* conversion of [SiH₂(OH)(BH₃)]⁻ and CH₃C(O)OOH to [SiH₂(OH)(OBH₃)]⁻ and CH₃COOH in water, solutes in molecular (undissociated) form, 1 M in pure water, implicit solvation only: ωB97M-V/SMD//B3LYP-D4 (remark: checked against only a few measurements) G(products) − G(reactants) at 25 °C -480.7 kJ mol⁻¹, electronic energy difference ΔEel (products minus reactants) -492.5 kJ mol⁻¹
* reaction H₂O₂ + In(OH)₂(NH₂)(H₂O) → In(OH)₂(ONH₂)(H₂O) + H₂O in aqueous solution, solutes in molecular (undissociated) form, 1 M in pure water, implicit solvation only: ωB97M-V/C-PCM//B3LYP-D4 (remark: checked against only a few measurements) G(products) − G(reactants) at 25 °C -75.5 kJ mol⁻¹
* aqueous reaction H2O + Ga(OH)2(OGa(OH)2(H2O))(H2O) → Ga(OH)3(H2O) + Ga(OH)3(H2O), solutes in molecular (undissociated) form, 1 M in pure water, implicit solvation only: r²SCAN-D4/SMD//B3LYP-D4 (remark: checked against only a few measurements) G(products) − G(reactants) at 25 °C 43.5 kJ mol⁻¹
* aqueous reaction HF + H13FSi9 (SMILES F[Si]12[SiH2][SiH]3[SiH2][SiH]([SiH2][SiH]1[SiH2]3)[SiH2]2) → H14F2Si9 (SMILES F[Si]1(F)[SiH2][SiH]2[SiH2][SiH]([SiH3])[SiH2][SiH]1[SiH2]2), solutes in molecular (undissociated) form, 1 M in pure water, implicit solvation only: LC-ωPBE-D3(BJ)/SMD//B3LYP-D4 (remark: checked against only a few measurements; the continuum hydrates HF too weakly) G(products) − G(reactants) at 25 °C -91.3 kJ mol⁻¹
* reaction HF + Si(OH)₃(SiH₂OH) → SiH₃(OH) + SiF(OH)₃ in aqueous solution, solutes in molecular (undissociated) form, 1 M in pure water, implicit solvation only: r²SCAN-D4/SMD//B3LYP-D4 (remark: checked against only a few measurements; the continuum hydrates HF too weakly) G(products) − G(reactants) at 25 °C -170.6 kJ mol⁻¹
* aqueous reaction [PH(O)2(OCH2CH3)]⁻ + H2O → CH3CH2OH + [PH(O)2(OH)]⁻, solutes in molecular (undissociated) form, 1 M in pure water, implicit solvation only: PBE0-D3(BJ)/SMD//B3LYP-D4 (remark: checked against only a few measurements) G(products) − G(reactants) at 25 °C -4.9 kJ mol⁻¹
* the aqueous reaction HF + Si(OH)2(NH2)(NHSiH3) → SiH3(NH2) + SiF(OH)2(NH2), undissociated molecules at 1 mol/L in pure water, no explicit solvent: ωB97M-V/C-PCM//B3LYP-D4 (remark: checked against only a few measurements) G(products) − G(reactants) at 25 °C -79.0 kJ mol⁻¹
* reaction CH₃C(O)OOH + Si(OH)(SiH₃)₂(OSiH₃) → CH₃COOH + Si(OH)(SiH₃)(OSiH₃)₂ in aqueous solution, solutes in molecular (undissociated) form, 1 M in pure water, implicit solvation only: DLPNO-CCSD(T)/CBS//B3LYP-D4 plus ωB97M-V/SMD solvation (remark: checked against only a few measurements) G(products) − G(reactants) at 25 °C -556.4 kJ mol⁻¹
* the aqueous reaction Br2 + Ga(OH)2(PH2)(H2O) → PH2Br + GaBr(OH)2(H2O), undissociated molecules at 1 mol/L in pure water, no explicit solvent: PBE0-D3(BJ)/SMD//B3LYP-D4 (remark: checked against only a few measurements) G(products) − G(reactants) at 25 °C -201.0 kJ mol⁻¹
* reaction Si(OH)(CH₃)₂(OSiH₃) + H₂O → Si(OH)₂(CH₃)₂ + SiH₃(OH) in aqueous solution, solutes in molecular (undissociated) form, 1 M in pure water, implicit solvation only: ωB97M-V/SMD//B3LYP-D4 (remark: checked against only a few measurements) G(products) − G(reactants) at 25 °C 6.8 kJ mol⁻¹, electronic energy difference ΔEel (products minus reactants) 20.9 kJ mol⁻¹
* reaction between CH₃COOH and Si(OH)₃(NH₂) in aqueous solution giving Si(OH)₃(OC(O)(CH₃)) and NH₃, solutes in molecular (undissociated) form, 1 M in pure water, implicit solvation only: PBE0-D3(BJ)/SMD//B3LYP-D4 (remark: checked against only a few measurements) G(products) − G(reactants) at 25 °C -17.3 kJ mol⁻¹
* reaction H₂O₂ + GeF₃(OSiH₃) → GeF₃(OOH) + SiH₃(OH) in aqueous solution, solutes in molecular (undissociated) form, 1 M in pure water, implicit solvation only: r²SCAN-D4/SMD//B3LYP-D4 (remark: checked against only a few measurements) G(products) − G(reactants) at 25 °C 22.9 kJ mol⁻¹
* reaction HCl + Ge(OH)₃(OGeH₃) → GeH₃(OH) + GeCl(OH)₃ in aqueous solution, solutes in molecular (undissociated) form, 1 M in pure water, implicit solvation only: PBE0-D3(BJ)/SMD//B3LYP-D4 (remark: checked against only a few measurements) G(products) − G(reactants) at 25 °C -33.3 kJ mol⁻¹
* formation of V(O)(OH)₃ and V(O)(OH)₂(OOH) from H₂O₂ and V(O)(OH)₂(OV(O)(OH)₂) in an aqueous medium, solutes in molecular (undissociated) form, 1 M in pure water, implicit solvation only: ωB97M-V/C-PCM//B3LYP-D4 (remark: checked against only a few measurements) G(products) − G(reactants) at 25 °C 5.4 kJ mol⁻¹
* aqueous reaction H2O + Si(OH)3(OSi(OH)2(NHSiH3)) → SiH3(NH2) + Si(OH)3(OSi(OH)3), solutes in molecular (undissociated) form, 1 M in pure water, implicit solvation only: DLPNO-CCSD(T)/CBS//B3LYP-D4 plus ωB97M-V/SMD solvation (remark: checked against only a few measurements) G(products) − G(reactants) at 25 °C -32.6 kJ mol⁻¹
* the aqueous reaction HF + GeH(GeH3)3 → GeHF(GeH3)2 + GeH4, undissociated molecules at 1 mol/L in pure water, no explicit solvent: PBE0-D3(BJ)/SMD//B3LYP-D4 (remark: checked against only a few measurements; the continuum hydrates HF too weakly) G(products) − G(reactants) at 25 °C -3.6 kJ mol⁻¹
* reaction HCl + GeH₂(GeH₃)₂ → GeHCl(GeH₃)₂ + H₂ in aqueous solution, solutes in molecular (undissociated) form, 1 M in pure water, implicit solvation only: ωB97M-V/C-PCM//B3LYP-D4 (remark: checked against only a few measurements) G(products) − G(reactants) at 25 °C -46.5 kJ mol⁻¹
* reaction HF + GeHF(SiH₃)₂ → GeF₂(SiH₃)₂ + H₂ in aqueous solution, solutes in molecular (undissociated) form, 1 M in pure water, implicit solvation only: ωB97M-V/C-PCM//B3LYP-D4 (remark: checked against only a few measurements) G(products) − G(reactants) at 25 °C -45.7 kJ mol⁻¹
* reaction HF + GeCl(OH)₃ → HCl + GeF(OH)₃ in aqueous solution, solutes in molecular (undissociated) form, 1 M in pure water, implicit solvation only: r²SCAN-D4/SMD//B3LYP-D4 (remark: checked against only a few measurements; the continuum hydrates HF too weakly) G(products) − G(reactants) at 25 °C 3.9 kJ mol⁻¹
* formation of Mo(O)₂(OH)(NH₂) and Mo(O)₂(OH)₂ from NH₃ and Mo(O)₂(OH)(OMo(O)₂(OH)) in an aqueous medium, solutes in molecular (undissociated) form, 1 M in pure water, implicit solvation only: ωB97M-V/SMD//B3LYP-D4 (remark: checked against only a few measurements) G(products) − G(reactants) at 25 °C 1.0 kJ mol⁻¹, electronic energy difference ΔEel (products minus reactants) 1.0 kJ mol⁻¹
* the aqueous reaction H2O + GeH(OH)(GeH3)2 → GeH4 + GeH(OH)2(GeH3), undissociated molecules at 1 mol/L in pure water, no explicit solvent: LC-ωPBE-D3(BJ)/SMD//B3LYP-D4 (remark: checked against only a few measurements) G(products) − G(reactants) at 25 °C -14.8 kJ mol⁻¹
* the aqueous reaction H2O + SiHF(OH)2 → SiF(OH)3 + H2, undissociated molecules at 1 mol/L in pure water, no explicit solvent: ωB97M-V/SMD//B3LYP-D4 (remark: checked against only a few measurements) G(products) − G(reactants) at 25 °C -86.7 kJ mol⁻¹, electronic energy difference ΔEel (products minus reactants) -73.9 kJ mol⁻¹
* the aqueous reaction HF + GeH2(OH)(SiH3) → GeH2F(OH) + SiH4, undissociated molecules at 1 mol/L in pure water, no explicit solvent: LC-ωPBE-D3(BJ)/SMD//B3LYP-D4 (remark: checked against only a few measurements; the continuum hydrates HF too weakly) G(products) − G(reactants) at 25 °C -59.5 kJ mol⁻¹
* aqueous reaction H3PO4 + Ti(OH)3(OTiF(OH)2) → TiF(OH)2(OP(O)(OH)2) + Ti(OH)4, solutes in molecular (undissociated) form, 1 M in pure water, implicit solvation only: ωB97M-V/SMD//B3LYP-D4 (remark: checked against only a few measurements) G(products) − G(reactants) at 25 °C 2.7 kJ mol⁻¹, electronic energy difference ΔEel (products minus reactants) 14.5 kJ mol⁻¹
* formation of InF(OH)₂(H₂O) and Zn(OH)₂(H₂O)₂ from HF and Zn(OH)(OIn(OH)₂(H₂O))(H₂O)₂ in aqueous solution, solutes in molecular (undissociated) form, 1 M in pure water, implicit solvation only: LC-ωPBE-D3(BJ)/SMD//B3LYP-D4 (remark: checked against only a few measurements; the continuum hydrates HF too weakly) G(products) − G(reactants) at 25 °C 17.4 kJ mol⁻¹
* the aqueous reaction SiHF2(GeH3) + H2O2 → SiHF2(OGeH3) + H2O, undissociated molecules at 1 mol/L in pure water, no explicit solvent: r²SCAN-D4/SMD//B3LYP-D4 (remark: checked against only a few measurements) G(products) − G(reactants) at 25 °C -471.6 kJ mol⁻¹
* formation of Ti(OH)₃(OOH) and Ti(OH)₃(NH₂) from H₂O₂ and Ti(OH)₃(NHTi(OH)₃) in an aqueous medium, solutes in molecular (undissociated) form, 1 M in pure water, implicit solvation only: DLPNO-CCSD(T)/CBS//B3LYP-D4 plus ωB97M-V/SMD solvation (remark: checked against only a few measurements) G(products) − G(reactants) at 25 °C -76.2 kJ mol⁻¹
* aqueous reaction HF + H11N5Si3 (SMILES N[Si]1(N)N[SiH2]N[SiH2]N1) → SiF(NH2)2(NHSiH2NHSiH2NH2), solutes in molecular (undissociated) form, 1 M in pure water, implicit solvation only: ωB97M-V/SMD//B3LYP-D4 (remark: checked against only a few measurements; the continuum hydrates HF too weakly) G(products) − G(reactants) at 25 °C -69.5 kJ mol⁻¹, electronic energy difference ΔEel (products minus reactants) -107.5 kJ mol⁻¹
* formation of Mo(O)₂F(OH) and Mo(O)₂(OH)₂ from HF and Mo(O)₂(OH)(OMo(O)₂(OH)) in an aqueous medium, solutes in molecular (undissociated) form, 1 M in pure water, implicit solvation only: DLPNO-CCSD(T)/CBS//B3LYP-D4 plus ωB97M-V/SMD solvation (remark: checked against only a few measurements; the continuum hydrates HF too weakly) G(products) − G(reactants) at 25 °C 0.5 kJ mol⁻¹
* reaction between H₃PO₄ and Ge(OH)₂(GeH₃)₂ in aqueous solution giving P(O)(OH)₂(OGe(OH)₂(GeH₃)) and GeH₄, solutes in molecular (undissociated) form, 1 M in pure water, implicit solvation only: LC-ωPBE-D3(BJ)/SMD//B3LYP-D4 (remark: checked against only a few measurements) G(products) − G(reactants) at 25 °C -31.3 kJ mol⁻¹
* formation of TiF₂(OH)₂ and Ti(OH)₄ from HF and Ti(OH)₃(OTiF(OH)₂) in an aqueous medium, solutes in molecular (undissociated) form, 1 M in pure water, implicit solvation only: LC-ωPBE-D3(BJ)/SMD//B3LYP-D4 (remark: checked against only a few measurements; the continuum hydrates HF too weakly) G(products) − G(reactants) at 25 °C -36.3 kJ mol⁻¹
* aqueous reaction HF + [Si(OH)3(OAl(OH)3)]⁻ → SiF(OH)3 + [Al(OH)4]⁻, solutes in molecular (undissociated) form, 1 M in pure water, implicit solvation only: PBE0-D3(BJ)/SMD//B3LYP-D4 (remark: checked against only a few measurements; the continuum hydrates HF too weakly; continuum solvation is poor at so high a charge) G(products) − G(reactants) at 25 °C -7.5 kJ mol⁻¹